Simulation summary

formula; symmetry; theory; mixing energy relative to Pb2SSe and Pb2TeSe in the Cm structure [meV per atom]
Pb6TeS2Se3; Cm; revTPSS; 5.546